Computed values

crystal, space group, case, method, remark, valence band maximum below the vacuum level [eV], experiment
orthorhombic aluminium orthovanadate, No. 63, "(110)-oriented surface, 9.1 Å thick", HSE03, -, 8.76, -
Fe2PVO7, -, "(010) film, about 8 Å thick ({11-20} on the underlying hexagonal axes), with S for the outermost O", HSE06 hybrid DFT, -, 6.21, -
AgCoF4, Cmmm, "(010) surface, 7.2 Å film", HSE06 hybrid DFT, not the ground state, 8.74, -
monoclinic ZnNaKO2, No. 15, "(001)-oriented surface, 8.9 Å thick", TASK, -, 3.31, -
tetragonal PdKCsH4, No. 119, "(100)-oriented surface, 12.1 Å thick", r2SCAN meta-GGA, -, 4.48, -
hexagonal SnGe, No. 186, "(10-10)-oriented surface, 11.2 Å slab, dangling bonds saturated with H", GGA-PBEsol, -, 4.42, -
monoclinic TiKPSe5, No. 12, "(001)-oriented surface, 13.1 Å thick", HISS, -, 6.42, -
monoclinic AlCdAgTe3, No. 8, "(010)-oriented surface, 6.6 Å thick", HSE06 hybrid DFT, -, 5.75, -
hexagonal LaH3O3, No. 176, "(0001)-oriented surface, 7.6 Å thick", HSE06 hybrid DFT, -, 6.62, -
SrCa4S5, C2/m, "(100) surface, 5.8 Å film", mTASK, -, 3.90, -
orthorhombic CdBeSe2, No. 33, "(010)-oriented surface, 11.9 Å thick", r2SCAN meta-GGA, -, 6.19, -
low cristobalite (silicon(IV) oxide), -, "(101)-oriented surface, 12.3 Å thick", GGA-PBEsol, -, 8.31, SiO2 (amorphous): ionisation energy = 9.4 eV
Pd2Se3, Cmcm, "sheet, 1 layer", r2SCAN+D3(BJ), -, 4.92, -
LaSbP2, Cm, "(010) surface, 15.9 Å film", LAK, -, 4.46, -
monoclinic dicadmium stannate, No. 12, "(100)-oriented surface, 10.0 Å thick", DFT-LDA, -, 6.94, -
AgCd2GaSe4, Cm, "(010) surface, 10.4 Å film", GGA-PBEsol, -, 5.40, -
cubic dimagnesium germanide, -, "(110)-oriented surface, 13.5 Å thick", HSE06 hybrid DFT, -, 4.06, -
tetragonal indium monoantimonide, No. 136, "(100)-oriented surface, 11.9 Å thick", HSE06 hybrid DFT, -, 5.00, InSb (F-43m): ionisation energy = 4.9 eV
monoclinic SnSr2O2S2, No. 12, "(010)-oriented surface, 9.5 Å thick", PBEsol+D3(BJ), -, 3.73, -
FrLi2As, -, "(010) film, about 14 Å thick (on the ordered crystal's own axes), with Na for the outermost Li", HSEsol, -, 2.08, -
tetragonal Sn2Pb3S4Se, No. 107, "(100)-oriented surface, 8.3 Å thick", HSE06 hybrid DFT, "doubtful: the cells may differ in a second way, such as a distortion that only some of them made, so their differences needn't come from the stated change", 4.69, -
tetragonal CoSrNa2O4, No. 82, "(100)-oriented surface, 8.5 Å thick", HISS, -, 7.05, -
rhombohedral Al4InP4As, No. 160, "(11-20)-oriented surface, 7.9 Å thick", LAK, -, 5.95, -
monoclinic SnH2F2, No. 4, "atomically thin sheet, 2L", HSEsol, -, 6.58, -
tetragonal indium monophosphide, No. 136, "(100)-oriented surface, 14.3 Å thick", DFT-LDA, -, 5.43, "InP (F-43m): ionisation energy = 5.65 eV ((100) face, cleaned and annealed surface, UV photoemission)"
monoclinic copper trifluoride, No. 12, "atomically thin sheet, 1-layer slab", HISS, -, 12.75, -
monoclinic Ga2In4Te3Se3, No. 8, "atomically thin sheet, 2L", HISS, doubtful, 5.70, -
InGa5Te4S2, Cm, "sheet, 1 layer", BEEF-vdW, doubtful, 5.58, -
BeHg4Te5, Cm, "(010) surface, 4.5 Å film", r2SCAN+D4, -, 5.30, -
Mo4TiS8Se2, -, atomically thin sheet, TASK, doubtful, 5.77, -
monoclinic Pb3S2Se, No. 11, "(010)-oriented surface, 8.4 Å thick", WC, -, 4.51, -
monoclinic GaZnCuSe3, No. 8, "(010)-oriented surface, 5.9 Å thick", GGA-PBEsol, -, 5.14, -